Simulation summary

r2SCAN+rVV10 gives a (110) SrTiO3/SrZrO3 perovskite SL (1 and 1 cation planes in turn, stress-free) (remark: not checked against measurements) a formation energy relative to 0.5 perovskite SrTiO3 + 0.5 perovskite SrZrO3 of 99.4 meV per formula unit.